threefold-coordinated oxygen vacancy next to two Sn atoms in polar HfO2 at Δμ(O) = −2 eV was studied in VASP (PBEsol, Makov-Payne), where its thermal depth of the first trapped electron equals 2.64 eV, its optical trap depth of the first electron equals 3.83 eV and its binding energy equals 0.423 eV.